Calculated properties

crystal	case	functional	remark	result
amorphous In-Ga-Zn-O (In:Ga:Zn = 1:3:6)	Zn atom (neighbours O at 1.93, 2.07 and 2.17 Å; H at 1.59 Å; nearest metal Ga at 2.72 Å; 1.59 Å from the defect) at an O vacancy holding one H (charge 0; as H on metal; the missing O was bonded to 1 Ga and 2 Zn; nearest metals Ga at 1.7 Å, Zn at 1.8 Å, Zn at 2.2 Å, Zn at 2.6 Å and Ga at 3.2 Å)	HSE06 on r2SCAN geometries	a learned potential made the glass; this form is never the stable one in HSE06	site-projected s spin magnetisation (PAW sphere) -0.004 electrons; p-projected spin density integrated over the atomic PAW sphere 0.020 electrons; spin-up minus spin-down d occupation in the atom's PAW sphere 0.026 electrons
a-GaZnO (Ga:Zn = 2:1)	O atom (neighbours Ga at 1.84 Å (which has 4 O), Zn at 1.96 Å (4 O), Zn at 2.05 Å (4 O); 5.2 Å from the defect) at an O vacancy (charge +1; the missing O was bonded to 3 Ga; nearest metals Ga at 1.5 Å, Ga at 2.2 Å, Ga at 2.6 Å, Zn at 3.3 Å and Ga at 3.3 Å)	LAK on r2SCAN geometries	a learned potential made the glass; this form is never the stable one in HSE06	site-projected s spin magnetisation (PAW sphere) 0.008 electrons; p-projected spin density integrated over the atomic PAW sphere 0.059 electrons
amorphous In-Ga-Zn-O (In:Ga:Zn = 3:2:1)	In atom (neighbours O at 2.03, 2.05, 2.17, 2.21, 2.32 and 2.47 Å; nearest metal In at 3.07 Å; 4.85 Å from the defect) at an O vacancy holding two H (charge +1; as H2; the missing O was bonded to 2 In, 1 Ga and 1 Zn; nearest metals Ga at 2.0 Å, Zn at 2.6 Å, In at 2.8 Å, In at 3.1 Å and In at 3.6 Å)	HSE06 on r2SCAN geometries	a learned potential made the glass; it may ionize in a larger cell; this form is never the stable one in HSE06	site-projected s spin magnetisation (PAW sphere) 0.007 electrons; p-projected spin density integrated over the atomic PAW sphere 0.002 electrons; spin-up minus spin-down d occupation in the atom's PAW sphere 0.000 electrons
amorphous In-Ga-Zn-O (In:Ga:Zn = 5:1:6)	H atom (neighbours Ga at 1.58 Å (which has 3 O); nearest O at 2.71 and 2.82 Å) at an O vacancy holding two H (charge +1; as one H on metal and a hydroxyl; the missing O was bonded to 2 In and 1 Ga; nearest metals Ga at 1.9 Å, In at 2.4 Å, In at 2.5 Å, Zn at 3.2 Å and Zn at 3.7 Å)	HSE06 on r2SCAN geometries	a learned potential made the glass; this form is never the stable one in HSE06	site-projected s spin magnetisation (PAW sphere) 0.008 electrons
amorphous Ga-Zn oxide (Ga:Zn = 1:1)	Ga atom (neighbours O at 1.84, 1.90 and 1.91 Å; nearest metal Zn at 2.74 Å; 1.82 Å from the defect) with the most spin in its sphere at an O vacancy (charge +1; the missing O was bonded to 2 Ga and 1 Zn; nearest metals Zn at 1.5 Å, Ga at 1.8 Å, Ga at 3.0 Å, Ga at 3.1 Å and Ga at 3.3 Å)	DFT-r2SCAN	a learned potential made the glass; this form is never the stable one in HSE06	site-projected s spin magnetisation (PAW sphere) 0.113 electrons; p-projected spin density integrated over the atomic PAW sphere 0.099 electrons; spin-up minus spin-down d occupation in the atom's PAW sphere 0.004 electrons
underdense amorphous InGaZnO4 of density 5.24 g/cm³	O atom (neighbours Zn at 1.98 Å (which has 4 O), Ga at 2.13 Å (4 O), In at 2.17 Å (5 O), In at 2.25 Å (5 O); 2.69 Å from the defect) at an O vacancy (charge +1; the missing O was bonded to 2 Ga and 1 Zn; nearest metals Ga at 1.8 Å, Zn at 2.1 Å, Ga at 2.5 Å, In at 3.4 Å and In at 3.7 Å)	HSE06 on r2SCAN geometries	a learned potential made the glass; this form is never the stable one in HSE06	site-projected s spin magnetisation (PAW sphere) 0.008 electrons; p-projected spin density integrated over the atomic PAW sphere 0.052 electrons
amorphous In-Ga-Zn-O (In:Ga:Zn = 1:3:2)	Ga atom (neighbours O at 1.81, 1.83, 1.88 and 1.91 Å; nearest metal Zn at 2.85 Å; 4.44 Å from the defect) at an O vacancy (charge +1; the missing O was bonded to 1 Ga and 3 Zn; nearest metals Zn at 1.4 Å, Ga at 1.6 Å, Ga at 3.2 Å, Zn at 3.2 Å and Ga at 3.6 Å)	LAK on r2SCAN geometries	a learned potential made the glass; this form is never the stable one in HSE06	site-projected s spin magnetisation (PAW sphere) 0.001 electrons; p-projected spin density integrated over the atomic PAW sphere 0.001 electrons; spin-up minus spin-down d occupation in the atom's PAW sphere 0.001 electrons
a-GaZnO (Ga:Zn = 5:1)	Zn atom (neighbours O at 1.92, 1.94 and 1.97 Å; nearest metal Ga at 3.10 Å; 4.38 Å from the defect) at an O vacancy (charge +1; the missing O was bonded to 3 Ga and 1 Zn; nearest metals Ga at 1.6 Å, Zn at 2.2 Å, Ga at 2.5 Å, Ga at 2.5 Å and Ga at 3.2 Å)	HSE06 on r2SCAN geometries	a learned potential made the glass; this form is never the stable one in HSE06	site-projected s spin magnetisation (PAW sphere) 0.008 electrons; p-projected spin density integrated over the atomic PAW sphere 0.005 electrons; spin-up minus spin-down d occupation in the atom's PAW sphere 0.001 electrons
a-InGaO (In:Ga = 2:1)	In atom (neighbours O at 2.12, 2.18, 2.26, 2.27, 2.31 and 2.37 Å; nearest metal In at 3.26 Å; 5.87 Å from the defect) at an O vacancy holding one H (charge 0; as H on metal; the missing O was bonded to 2 In and 1 Ga; nearest metals Ga at 1.9 Å, In at 2.2 Å, In at 2.3 Å, In at 3.4 Å and In at 3.5 Å)	LAK on r2SCAN geometries	a learned potential made the glass; this form is never the stable one in HSE06	site-projected s spin magnetisation (PAW sphere) 0.001 electrons; p-projected spin density integrated over the atomic PAW sphere 0.001 electrons; spin-up minus spin-down d occupation in the atom's PAW sphere 0.000 electrons
amorphous In-Ga oxide (In:Ga = 1:2)	In atom (neighbours O at 2.06, 2.07, 2.09, 2.33 and 2.40 Å; nearest metal Ga at 3.06 Å; 2.02 Å from the defect) at an O vacancy (charge +1; the missing O was bonded to 1 In and 2 Ga; nearest metals Ga at 1.8 Å, Ga at 1.9 Å, In at 2.0 Å, Ga at 3.0 Å and Ga at 3.3 Å)	HSE06 on r2SCAN geometries	a learned potential made the glass; this form is never the stable one in HSE06	site-projected s spin magnetisation (PAW sphere) 0.031 electrons; p-projected spin density integrated over the atomic PAW sphere 0.017 electrons; spin-up minus spin-down d occupation in the atom's PAW sphere 0.006 electrons
amorphous In-Ga-Zn-O (In:Ga:Zn = 4:2:3)	O atom (neighbours Ga at 1.92 Å (which has 5 O), Zn at 2.01 Å (4 O), In at 2.15 Å (6 O); 2.89 Å from the defect) at an O vacancy (charge +1; the missing O was bonded to 1 In, 1 Ga and 1 Zn; nearest metals In at 1.5 Å, Zn at 2.1 Å, Zn at 2.8 Å, Ga at 3.2 Å and Ga at 3.4 Å)	LAK on r2SCAN geometries	a learned potential made the glass; this form is never the stable one in HSE06	site-projected s spin magnetisation (PAW sphere) 0.006 electrons; p-projected spin density integrated over the atomic PAW sphere 0.054 electrons
a-GaZnO (Ga:Zn = 1:2)	Ga atom (neighbours O at 1.83, 1.85, 1.87 and 1.87 Å; nearest metal Zn at 2.82 Å; 4.46 Å from the defect) at an O vacancy (charge +1; the missing O was bonded to 1 Ga and 3 Zn; nearest metals Ga at 1.6 Å, Zn at 2.0 Å, Zn at 2.2 Å, Zn at 2.3 Å and Zn at 3.2 Å)	LAK on r2SCAN geometries	a learned potential made the glass; this form is never the stable one in HSE06	site-projected s spin magnetisation (PAW sphere) 0.004 electrons; p-projected spin density integrated over the atomic PAW sphere 0.004 electrons; spin-up minus spin-down d occupation in the atom's PAW sphere 0.001 electrons